Calculated properties

[DFT (r2SCAN)] strontium lanthanum niobium oxide (SrLaNb2O6) (space group No. 121): formation energy from the elements = -3.05 eV/atom